First-principles data

optB88-vdW//rev-vdW-DF2 run on bond-breaking step that turns adsorbed CH2CH into adsorbed C2H2 plus hydrogen adatom on Al/Co-terminated CoAl(110) (remark: not checked against measurements) finished: reaction energy (each species adsorbed separately) = -0.72 eV
RPBE//rev-vdW-DF2 run on scission of surface-bound SiFCH3 into surface-bound CH3 and SiF on Ir(111) (remark: not checked against measurements) finished: reaction energy (each species adsorbed separately) = 0.00 eV
RPBE//r2SCAN+rVV10 run on pristine Cu(111), reaction BuSH → SBu* + H* (by S-H scission; BuSH = butanethiol), 0.88 nm² of surface per supercell (remark: not checked against measurements) finished: reaction energy (from the separated reactants to the adsorbed products, with the surface annealed) = -0.15 eV
HSE06-D3(BJ)//r2SCAN+rVV10 run on pristine α-Al2O3(0001), ligand transfer O* + CF4 → O-CF3* + F*, which hands F to a top Al atom (originally bonded to 3 O), periodic surface cell, 1.37 nm² in area (remark: not checked against measurements; other bonds change too) finished: reaction energy (from the separated reactants to the product) = -2.23 eV
r2SCAN+rVV10//rev-vdW-DF2 run on the reaction AlI* → Al* + I* on Al/Ni-terminated NiAl(110) (remark: this method puts whole depositions too far uphill) finished: reaction energy (each species adsorbed separately) = 0.57 eV
RPBE//rev-vdW-DF2 run on the reaction dmbd* + O* → CH3C(CH)C(CH2)CH3* + OH* on Ru(0001), dmbd: 2,3-dimethylbutadiene (remark: not checked against measurements) finished: reaction energy (each species adsorbed separately) = 0.28 eV
rev-vdW-DF2 run on N2* dissociation into 2 N* on the Co/Si-terminated CoSi(100) surface (remark: not checked against measurements) finished: reaction energy (each species adsorbed separately) = 0.89 eV
rev-vdW-DF2//r2SCAN+rVV10 run on Co(0001) at a terrace loading of 7.1 Cl/nm², etch step *CoCl + *Cl → CoCl2(g) (the Co is an adatom, and takes Cl from the terrace), periodic surface cell, 0.84 nm² in area (remark: not checked against measurements) finished: reaction energy (to the adsorbed product in its lowest form found) = -0.50 eV
optB88-vdW//rev-vdW-DF2 run on the reaction NH3* + I* → NH2* + HI* on Rh(111) (remark: not checked against measurements) finished: reaction energy (each species adsorbed separately) = 2.12 eV
r2SCAN+rVV10//rev-vdW-DF2 run on dissociation of adsorbed CH3N(CH2)CHCHN(CH2)CH3 into adsorbed CH3N(CH2)CHCHN(CH2)CH2 and an adsorbed H atom on Ni-terminated δ-Ni2Si(100) (axes b < a < c) (remark: not checked against measurements) finished: reaction energy (each species adsorbed separately) = 0.55 eV
rev-vdW-DF2//r2SCAN+rVV10 run on pristine Mo(110), reaction MoO2Cl2 → MoO2Cl2* (between the inhibitors) at a full inhibitor layer of ethanol (bound by EtOH → C2H5O* + ½ H2; 5.9 per nm²), 1.54 nm² of surface per supercell (remark: not checked against measurements; the inhibitors move aside, over an unknown barrier) finished: reaction energy (from the separated reactants to the adsorbed products) = -2.69 eV
r2SCAN+rVV10//rev-vdW-DF2 run on NH* → H* + N* on Ru/Si-terminated CsCl-type RuSi(110) (remark: not checked against measurements) finished: reaction energy (each species adsorbed separately) = 0.67 eV